Calculated properties

* gas-phase reaction Ru(MeCp)(dmpd) + H2 → Ru(MeCp)H + Hdmpd, dmpd: 2,4-dimethylpentadienyl: transition-state theory on CCSD(T)//PBE0-D3(BJ) (remark: not checked against measurements; the saddle lies below the separated products; oxidative addition wasn't searched) log10 of the rate per molecule in s⁻¹ under 100 Pa of the co-reactant (200 °C) -20.0, log10 of the rate per molecule in s⁻¹ under 100 Pa of the co-reactant (300 °C) -14.4, log10 of the rate per molecule in s⁻¹ under 100 Pa of the co-reactant (400 °C) -11.7
* gas-phase reaction Si2Cl6 + HF → Si(SiCl3)FCl2 + HCl: transition-state theory on r2SCAN-D4//PBE0-D3(BJ) (remark: not checked against measurements; the barrier from the reactants' complex may be much higher) log10 of the rate per molecule in s⁻¹ under 100 Pa of the co-reactant (200 °C) -6.2, log10 of the rate per molecule in s⁻¹ under 100 Pa of the co-reactant (300 °C) -4.6, log10 of the rate per molecule in s⁻¹ under 100 Pa of the co-reactant (400 °C) -3.4
* the gas-phase reaction MoOBr3 + SiH4 → Mo(O)HBr2 + SiH3Br: transition-state theory on ωB97M(2)//PBE0-D3(BJ) (remark: not checked against measurements) log10 of the rate per molecule in s⁻¹ under 100 Pa of the co-reactant (200 °C) -4.3, log10 of the rate per molecule in s⁻¹ under 100 Pa of the co-reactant (300 °C) -3.2, log10 of the rate per molecule in s⁻¹ under 100 Pa of the co-reactant (400 °C) -2.3
* the gas-phase reaction ZrI4 + HF → ZrFI3 + HI: transition-state theory on CCSD(T)//PBE0-D3(BJ) (remark: not checked against measurements; the barrier from the reactants' complex may be much higher) log10 of the rate per molecule in s⁻¹ under 100 Pa of the co-reactant (200 °C) 1.4, log10 of the rate per molecule in s⁻¹ under 100 Pa of the co-reactant (300 °C) 1.8, log10 of the rate per molecule in s⁻¹ under 100 Pa of the co-reactant (400 °C) 2.1
* gas-phase reaction Sn(NEtMe)4 + HF → SnF(NEtMe)3 + HNEtMe: transition-state theory on ωB97M-V//PBE0-D3(BJ) (remark: not checked against measurements; the reactants first form a complex; the barrier from the reactants' complex may be much higher) log10 of the rate per molecule in s⁻¹ under 100 Pa of the co-reactant (300 °C) 6.3, log10 of the rate per molecule in s⁻¹ under 100 Pa of the co-reactant (400 °C) 5.6
* gas-phase reaction ZnI2 + H2O → ZnI(OH) + HI: transition-state theory on ωB97M(2)//ωB97M-V (remark: not checked against measurements; the saddle lies below the separated products; the barrier from the reactants' complex may be much higher) log10 of the rate per molecule in s⁻¹ under 100 Pa of the co-reactant (200 °C) -6.0, log10 of the rate per molecule in s⁻¹ under 100 Pa of the co-reactant (300 °C) -4.2, log10 of the rate per molecule in s⁻¹ under 100 Pa of the co-reactant (400 °C) -2.9
* gas-phase reaction BH3 + HF → BH2F + H2: transition-state theory on CCSD(T)//PBE0-D3(BJ) (remark: not checked against measurements; the barrier from the reactants' complex may be much higher) log10 of the rate per molecule in s⁻¹ under 100 Pa of the co-reactant (200 °C) -1.6, log10 of the rate per molecule in s⁻¹ under 100 Pa of the co-reactant (300 °C) -0.7, log10 of the rate per molecule in s⁻¹ under 100 Pa of the co-reactant (400 °C) -0.1
* the gas-phase reaction Rh(Me-amd)(cod) + NH3 → Rh(NH2)(cod) + HMe-amd, Me-amd: N,N'-dimethylacetamidinato, cod: 1,5-cyclooctadiene: transition-state theory on ωB97M(2)//PBE0-D3(BJ) (remark: not checked against measurements; the saddle lies below the separated products; the reactants first form a complex; the barrier from the reactants' complex may be much higher) log10 of the rate per molecule in s⁻¹ under 100 Pa of the co-reactant (200 °C) -7.6, log10 of the rate per molecule in s⁻¹ under 100 Pa of the co-reactant (300 °C) -4.6, log10 of the rate per molecule in s⁻¹ under 100 Pa of the co-reactant (400 °C) -2.5
* the gas-phase reaction Ta(NEt2)5 + H2O → Ta(NEt2)4(OH) + HNEt2: transition-state theory on ωB97M-V//PBE0-D3(BJ) (remark: not checked against measurements; the reactants first form a complex; the barrier from the reactants' complex may be much higher) log10 of the rate per molecule in s⁻¹ under 100 Pa of the co-reactant (200 °C) 0.9, log10 of the rate per molecule in s⁻¹ under 100 Pa of the co-reactant (300 °C) 1.0, log10 of the rate per molecule in s⁻¹ under 100 Pa of the co-reactant (400 °C) 1.1
* gas-phase reaction Y(dmap)3 + H2O → Y(OH)(dmap)2 + Hdmap, dmap: 1-dimethylamino-2-propoxo: transition-state theory on ωB97M(2)//PBE0-D3(BJ) (remark: not checked against measurements; the saddle lies below the separated products; the reactants first form a complex; the barrier from the reactants' complex may be much higher) log10 of the rate per molecule in s⁻¹ under 100 Pa of the co-reactant (200 °C) 5.1, log10 of the rate per molecule in s⁻¹ under 100 Pa of the co-reactant (300 °C) 5.9, log10 of the rate per molecule in s⁻¹ under 100 Pa of the co-reactant (400 °C) 5.8
* gas-phase reaction AsBr3 + H2O → AsBr2(OH) + HBr: transition-state theory on PBE0-D3(BJ) (remark: not checked against measurements; the barrier from the reactants' complex may be much higher) log10 of the rate per molecule in s⁻¹ under 100 Pa of the co-reactant (200 °C) -3.6, log10 of the rate per molecule in s⁻¹ under 100 Pa of the co-reactant (300 °C) -2.5, log10 of the rate per molecule in s⁻¹ under 100 Pa of the co-reactant (400 °C) -1.7
* the gas-phase reaction GaI3 + HF → GaFI2 + HI: transition-state theory on CCSD(T)//PBE0-D3(BJ) (remark: not checked against measurements; the saddle lies below the separated products; the barrier from the reactants' complex may be much higher) log10 of the rate per molecule in s⁻¹ under 100 Pa of the co-reactant (200 °C) -1.5, log10 of the rate per molecule in s⁻¹ under 100 Pa of the co-reactant (300 °C) -0.7, log10 of the rate per molecule in s⁻¹ under 100 Pa of the co-reactant (400 °C) 0.0
* gas-phase reaction Rh(acac)3 + HF → RhF(acac)2 + Hacac, acac: acetylacetonato: transition-state theory on PBE0-D3(BJ) (remark: not checked against measurements; the saddle lies below the separated products; the barrier from the reactants' complex may be much higher) log10 of the rate per molecule in s⁻¹ under 100 Pa of the co-reactant (200 °C) -7.4, log10 of the rate per molecule in s⁻¹ under 100 Pa of the co-reactant (300 °C) -5.5, log10 of the rate per molecule in s⁻¹ under 100 Pa of the co-reactant (400 °C) -4.2
* gas-phase reaction BiPh3 + NH3 → BiPh2(NH2) + C6H6: transition-state theory on PBE0-D3(BJ) (remark: not checked against measurements; the barrier from the reactants' complex may be much higher) log10 of the rate per molecule in s⁻¹ under 100 Pa of the co-reactant (200 °C) -13.9, log10 of the rate per molecule in s⁻¹ under 100 Pa of the co-reactant (300 °C) -11.0, log10 of the rate per molecule in s⁻¹ under 100 Pa of the co-reactant (400 °C) -8.9
* the gas-phase reaction TaCl5 + H2O → TaCl4(OH) + HCl: transition-state theory on ωB97M(2)//PBE0-D3(BJ) (remark: not checked against measurements; the barrier from the reactants' complex may be much higher) log10 of the rate per molecule in s⁻¹ under 100 Pa of the co-reactant (200 °C) 2.1, log10 of the rate per molecule in s⁻¹ under 100 Pa of the co-reactant (300 °C) 2.3, log10 of the rate per molecule in s⁻¹ under 100 Pa of the co-reactant (400 °C) 2.4
* gas-phase reaction AlMeCl2 + H2O → AlCl2(OH) + CH4: transition-state theory on ωB97M-V//PBE0-D3(BJ) (remark: not checked against measurements; the reactants first form a complex; the barrier from the reactants' complex may be much higher) log10 of the rate per molecule in s⁻¹ under 100 Pa of the co-reactant (200 °C) 3.2, log10 of the rate per molecule in s⁻¹ under 100 Pa of the co-reactant (300 °C) 3.1, log10 of the rate per molecule in s⁻¹ under 100 Pa of the co-reactant (400 °C) 3.1
* gas-phase reaction SiH2(NHtBu)2 + H2O → SiH(NHtBu)2(OH) + H2: transition-state theory on ωB97M(2)//PBE0-D3(BJ) (remark: not checked against measurements; the barrier from the reactants' complex may be much higher) log10 of the rate per molecule in s⁻¹ under 100 Pa of the co-reactant (200 °C) -12.1, log10 of the rate per molecule in s⁻¹ under 100 Pa of the co-reactant (300 °C) -9.7, log10 of the rate per molecule in s⁻¹ under 100 Pa of the co-reactant (400 °C) -8.0
* gas-phase reaction Sn(NEtMe)4 + H2O → Sn(NEtMe)3(OH) + HNEtMe: transition-state theory on ωB97M(2)//PBE0-D3(BJ) (remark: not checked against measurements; the reactants first form a complex; the barrier from the reactants' complex may be much higher) log10 of the rate per molecule in s⁻¹ under 100 Pa of the co-reactant (200 °C) 0.9, log10 of the rate per molecule in s⁻¹ under 100 Pa of the co-reactant (300 °C) 1.1, log10 of the rate per molecule in s⁻¹ under 100 Pa of the co-reactant (400 °C) 1.2
* gas-phase reaction Zn(NEtMe)2 + H2S → Zn(NEtMe)(SH) + HNEtMe: transition-state theory on CCSD(T)//PBE0-D3(BJ) (remark: not checked against measurements; the reactants first form a complex; the barrier from the reactants' complex may be much higher) log10 of the rate per molecule in s⁻¹ under 100 Pa of the co-reactant (200 °C) 3.3, log10 of the rate per molecule in s⁻¹ under 100 Pa of the co-reactant (300 °C) 3.1, log10 of the rate per molecule in s⁻¹ under 100 Pa of the co-reactant (400 °C) 3.0
* gas-phase reaction B(OEt)3 + HF → BF(OEt)2 + EtOH: transition-state theory on r2SCAN-D4//PBE0-D3(BJ) (remark: not checked against measurements; the barrier from the reactants' complex may be much higher) log10 of the rate per molecule in s⁻¹ under 100 Pa of the co-reactant (200 °C) -3.6, log10 of the rate per molecule in s⁻¹ under 100 Pa of the co-reactant (300 °C) -2.5, log10 of the rate per molecule in s⁻¹ under 100 Pa of the co-reactant (400 °C) -1.7
* gas-phase reaction SnCl2 + HF → SnFCl + HCl: transition-state theory on ωB97M(2)//PBE0-D3(BJ) (remark: not checked against measurements; the saddle lies below the separated products; the reactants first form a complex; the barrier from the reactants' complex may be much higher) log10 of the rate per molecule in s⁻¹ under 100 Pa of the co-reactant (200 °C) 3.5, log10 of the rate per molecule in s⁻¹ under 100 Pa of the co-reactant (300 °C) 3.5, log10 of the rate per molecule in s⁻¹ under 100 Pa of the co-reactant (400 °C) 3.4
* gas-phase reaction Ir(iPr-amd)(C2H4)2 + NH3 → Ir(NH2)(C2H4)2 + HiPr-amd, iPr-amd: N,N'-diisopropylacetamidinato: transition-state theory on ωB97M-V//PBE0-D3(BJ) (remark: not checked against measurements; the saddle lies below the separated products; the barrier from the reactants' complex may be much higher) log10 of the rate per molecule in s⁻¹ under 100 Pa of the co-reactant (200 °C) -5.4, log10 of the rate per molecule in s⁻¹ under 100 Pa of the co-reactant (300 °C) -2.7, log10 of the rate per molecule in s⁻¹ under 100 Pa of the co-reactant (400 °C) -0.8
* gas-phase reaction AlHMe2 + HF → AlMe2F + H2: transition-state theory on ωB97M-V (remark: not checked against measurements; the reactants first form a complex; the barrier from the reactants' complex may be much higher) log10 of the rate per molecule in s⁻¹ under 100 Pa of the co-reactant (200 °C) 7.0, log10 of the rate per molecule in s⁻¹ under 100 Pa of the co-reactant (300 °C) 6.3, log10 of the rate per molecule in s⁻¹ under 100 Pa of the co-reactant (400 °C) 5.8
* the gas-phase reaction SiH2Cl2 + H2O → SiH2Cl(OH) + HCl: transition-state theory on ωB97M(2)//PBE0-D3(BJ) (remark: not checked against measurements; the barrier from the reactants' complex may be much higher) log10 of the rate per molecule in s⁻¹ under 100 Pa of the co-reactant (200 °C) -4.5, log10 of the rate per molecule in s⁻¹ under 100 Pa of the co-reactant (300 °C) -3.2, log10 of the rate per molecule in s⁻¹ under 100 Pa of the co-reactant (400 °C) -2.3
* gas-phase reaction Si3H8 + H2O → SiH2(SiH3)(OH) + SiH4: transition-state theory on r2SCAN-D4//PBE0-D3(BJ) (remark: not checked against measurements; the barrier from the reactants' complex may be much higher) log10 of the rate per molecule in s⁻¹ under 100 Pa of the co-reactant (200 °C) -13.8, log10 of the rate per molecule in s⁻¹ under 100 Pa of the co-reactant (300 °C) -10.9, log10 of the rate per molecule in s⁻¹ under 100 Pa of the co-reactant (400 °C) -8.8
* the gas-phase reaction NiCl2 + NH3 → NiCl(NH2) + HCl: transition-state theory on CCSD(T)//PBE0-D3(BJ) (remark: not checked against measurements; the saddle lies below the separated products; the program warned about an electronic state; a large T1 diagnostic; the barrier from the reactants' complex may be much higher) log10 of the rate per molecule in s⁻¹ under 100 Pa of the co-reactant (200 °C) -1.5, log10 of the rate per molecule in s⁻¹ under 100 Pa of the co-reactant (300 °C) -0.5, log10 of the rate per molecule in s⁻¹ under 100 Pa of the co-reactant (400 °C) 0.3
* the gas-phase reaction Co(MeCp)2 + HF → Co(MeCp)F + MeCpH: transition-state theory on CCSD(T)//PBE0-D3(BJ) (remark: not checked against measurements; the saddle lies below the separated products; a ground state's spin is unsure; a large T1 diagnostic; the products need a change of spin; the barrier from the reactants' complex may be much higher) log10 of the rate per molecule in s⁻¹ under 100 Pa of the co-reactant (200 °C) -10.1, log10 of the rate per molecule in s⁻¹ under 100 Pa of the co-reactant (300 °C) -7.8, log10 of the rate per molecule in s⁻¹ under 100 Pa of the co-reactant (400 °C) -6.2
* gas-phase reaction Bi(OEt)3 + NH3 → Bi(NH2)(OEt)2 + EtOH: transition-state theory on CCSD(T)//PBE0-D3(BJ) (remark: not checked against measurements; the saddle lies below the separated products; the barrier from the reactants' complex may be much higher) log10 of the rate per molecule in s⁻¹ under 100 Pa of the co-reactant (200 °C) -2.6, log10 of the rate per molecule in s⁻¹ under 100 Pa of the co-reactant (300 °C) -1.8, log10 of the rate per molecule in s⁻¹ under 100 Pa of the co-reactant (400 °C) -1.3
* gas-phase reaction SeI2 + H2O → SeI(OH) + HI: transition-state theory on ωB97M(2)//PBE0-D3(BJ) (remark: not checked against measurements; the barrier from the reactants' complex may be much higher) log10 of the rate per molecule in s⁻¹ under 100 Pa of the co-reactant (200 °C) -11.6, log10 of the rate per molecule in s⁻¹ under 100 Pa of the co-reactant (300 °C) -9.2, log10 of the rate per molecule in s⁻¹ under 100 Pa of the co-reactant (400 °C) -7.4
* gas-phase reaction SiH3Me + HF → SiH3F + CH4: transition-state theory on r2SCAN-D4//PBE0-D3(BJ) (remark: not checked against measurements; the barrier from the reactants' complex may be much higher) log10 of the rate per molecule in s⁻¹ under 100 Pa of the co-reactant (200 °C) -11.4, log10 of the rate per molecule in s⁻¹ under 100 Pa of the co-reactant (300 °C) -8.9, log10 of the rate per molecule in s⁻¹ under 100 Pa of the co-reactant (400 °C) -7.1
* the gas-phase reaction AlMe2Cl + NH3 → AlMeCl(NH2) + CH4: transition-state theory on PBE0-D3(BJ) (remark: not checked against measurements; the barrier from the reactants' complex may be much higher) log10 of the rate per molecule in s⁻¹ under 100 Pa of the co-reactant (200 °C) 1.6, log10 of the rate per molecule in s⁻¹ under 100 Pa of the co-reactant (300 °C) 1.8, log10 of the rate per molecule in s⁻¹ under 100 Pa of the co-reactant (400 °C) 1.9
* gas-phase reaction PEt3 + NH3 → PEt2(NH2) + C2H6: transition-state theory on ωB97M(2)//PBE0-D3(BJ) (remark: not checked against measurements; the barrier from the reactants' complex may be much higher) log10 of the rate per molecule in s⁻¹ under 100 Pa of the co-reactant (200 °C) -30.1, log10 of the rate per molecule in s⁻¹ under 100 Pa of the co-reactant (300 °C) -24.4, log10 of the rate per molecule in s⁻¹ under 100 Pa of the co-reactant (400 °C) -20.3